HSE06 gives KBS4O12Cl4 (Cc, monoclinic) an optical dielectric constant of 2.16, a n of 1.47, a Δn of 0.047, a reflectivity below the band gap of 0.036 and an electronic contribution to the polarizability of 27.7 Å³ per formula unit.
r²SCAN gives Li4Zn(NH2)6 (C2221) an optical dielectric constant of 2.70, an ionic part of the relative permittivity of 2.30, a n of 1.64, a Δn of 0.065, a reflectivity below the band gap of 0.059 and an electronic contribution to the polarizability of 16.2 Å³ per formula unit.
r²SCAN predicts that La2HfN2Te2 (I4/mmm, tetragonal) has an optical dielectric constant of 10.1, a n of 3.17, a Δn of 0.023, a reflectivity below the band gap of 0.271, an electronic contribution to the polarizability of 28.7 Å³ per formula unit and a max. polar LO freq. of 564 cm^-1.
HSE06 gives Lu2CdSe4 (Fd-3m, cubic) an optical dielectric constant of 6.19, a n of 2.49, a Δn of 0.000, a reflectivity below the band gap of 0.182 and an electronic contribution to the polarizability of 28.8 Å³ per formula unit.
HSE06 gives Sr5Se7 (P-1) an optical dielectric constant of 4.99, a n of 2.23, a Δn of 0.395, a reflectivity below the band gap of 0.146 and an electronic contribution to the polarizability of 51.4 Å³ per formula unit.
r²SCAN and HSE06 predicts that RuP3O9 (P-1) has an optical dielectric constant of 2.66, an ionic part of the relative permittivity of 2.15, a n of 1.63, a Δn of 0.110, a reflectivity below the band gap of 0.057 and an electronic contribution to the polarizability of 15.5 Å³ per formula unit.
HSE06 predicts that LaAlWO6 (P312, trigonal) has an optical dielectric constant of 3.90, a n of 1.98, a Δn of 0.045, a reflectivity below the band gap of 0.107 and an electronic contribution to the polarizability of 13.5 Å³ per formula unit.
r²SCAN and HSE06 predicts that CaNbSi2O7 (C2, monoclinic) has an optical dielectric constant of 3.26, an ionic part of the relative permittivity of 7.41, a n of 1.81, a Δn of 0.031, a reflectivity below the band gap of 0.082 and an electronic contribution to the polarizability of 13.7 Å³ per formula unit.
HSE06 gives Cs2HgF4 (I4/mmm, tetragonal) an optical dielectric constant of 2.42, a n of 1.56, a Δn of 0.006, a reflectivity below the band gap of 0.047 and an electronic contribution to the polarizability of 12.0 Å³ per formula unit.
HSE06 gives α-iron tetraphosphide an optical dielectric constant of 13.3, a n of 3.65, a Δn of 0.068, a reflectivity below the band gap of 0.325 and an electronic contribution to the polarizability of 13.8 Å³ per formula unit.
HSE06 gives Cs3TbF6 (Fm-3m, cubic) an optical dielectric constant of 2.07, a n of 1.44, a Δn of 0.000, a reflectivity below the band gap of 0.032 and an electronic contribution to the polarizability of 15.5 Å³ per formula unit.
HSE06 gives CrVAsO6 (P42nm, tetragonal) an optical dielectric constant of 5.60, a n of 2.37, a Δn of 0.153, a reflectivity below the band gap of 0.165 and an electronic contribution to the polarizability of 12.4 Å³ per formula unit.